SnInPd$_2$Ba in P4/nmm by r²SCAN => real permittivity ε′ at 633 nm -8.8, imaginary dielectric function ε$_2$(633 nm) 12
Sn$_2$Pd$_4$LaCa in P$\bar{6}$m2 by r²SCAN => real permittivity ε′ at 633 nm -3.3, imaginary dielectric function ε$_2$(633 nm) 7.8
Cu$_2$RuY$_3$ in P4/mmm by r²SCAN => real permittivity ε′ at 633 nm -2.0, imaginary dielectric function ε$_2$(633 nm) 15
La3SnC in Pm-3m by r²SCAN => real permittivity ε′ at 633 nm 6.5, imaginary dielectric function ε$_2$(633 nm) 13
BaMgAg2 in Pmmn by r²SCAN => real permittivity ε′ at 633 nm -9.9, imaginary dielectric function ε$_2$(633 nm) 9.7
Zn$_2$Pt$_2$Zr in P2$_1$/m by r²SCAN => real permittivity ε′ at 633 nm 4.8, imaginary dielectric function ε$_2$(633 nm) 19
Ga$_3$Pd$_{12}$Ta in P4/mmm by r²SCAN => real permittivity ε′ at 633 nm -0.71, imaginary dielectric function ε$_2$(633 nm) 41
Nb₄GaSnC₂ in P6̄m2 by r²SCAN => real permittivity ε′ at 633 nm 5.0, imaginary dielectric function ε$_2$(633 nm) 18
PdNiTi in C2/m by r²SCAN => real permittivity ε′ at 633 nm 15, imaginary dielectric function ε$_2$(633 nm) 21
Al$_2$GaZr$_2$ in Fdd2 by r²SCAN => real permittivity ε′ at 633 nm 4.2, imaginary dielectric function ε$_2$(633 nm) 21
SnAuCa$_2$ in Fm$\bar{3}$m by r²SCAN => real permittivity ε′ at 633 nm -6.5, imaginary dielectric function ε$_2$(633 nm) 14
GaNi$_3$Te$_2$ in P6$_3$/mmc by r²SCAN+rVV10 => real permittivity ε′ at 633 nm 2.7, imaginary dielectric function ε$_2$(633 nm) 14
Pt$_9$TaHf$_2$ in P4/mmm by r²SCAN => real permittivity ε′ at 633 nm 17, imaginary dielectric function ε$_2$(633 nm) 29
YScPtZn in F-43m by r²SCAN => real permittivity ε′ at 633 nm -4.6, imaginary dielectric function ε$_2$(633 nm) 7.2
RhVTi$_2$ in P4/mmm by r²SCAN => real permittivity ε′ at 633 nm -1.4, imaginary dielectric function ε$_2$(633 nm) 23
manganese monoboride in I4$_1$/amd by r²SCAN => real permittivity ε′ at 633 nm 2.5, imaginary dielectric function ε$_2$(633 nm) 24